Computed values

Mn2Fe3 (Fmmm) (-1.2% uniaxial strain along [010]) was studied in DFT-PBEsol, where its net magnetic moment μ equals 1.57 Bohr magnetons per atom. Within DFT-r2SCAN, CrN (I4/mmm) (-1.5% (001) biaxial strain) is found to have a net magnetic moment μ of 0.00 Bohr magnetons per atom.